Simulation summary

Crystal & Symmetry & System & Method & Remark & Result \\
\hline
InPdTi2 & P4/mmm, #123 & neutral Pd-site vacancy, 32-atom host supercell & v2-sregTM & - & density of states within about 0.4 eV of the Fermi level 1.208 states/eV per atom \\
BiBrMnS2 & C2/m, #12 & - & PBEsol+DMFT & not the ground state & largest lasting moment of a d shell in the paramagnet 4.845 μB; largest instantaneous moment of a d shell 4.861 μB \\
As2FeHf4Zr2 & Amm2, #38 & - & PET-OMat-S (machine-learned potential) & - & shear modulus (Hill average) 60.81 GPa; Young's modulus (Hill average) 157.1 GPa; highest zone-centre vibration of the computed cell 230.7 cm⁻¹; energy of mixing from Zr6FeAs2 and Hf6FeAs2 in the P-62m structure 30.45 meV/atom; Poisson's ratio (Hill average) 0.292; longitudinal speed of sound in a polycrystal 4.399 km/s \\
Ag2CdSiSeTe3 & Cm & - & PET-OMat-S+D3(BJ) (machine-learned potential) & without LO-TO splitting & highest zone-center phonon 376 cm⁻¹ \\